Crystal; Space group; Case; Functional; Binding energy E_b of one inserted H atom [eV]; Lattice volume expansion due to a single hydrogen interstitial [Å³]; Change in total magnetization of the cell upon insertion of one H atom [μB]
tetragonal Ga3CuLu; #119; hydrogen at an interstitial site (H_i); r²SCAN; -0.53; 5.7; 0.00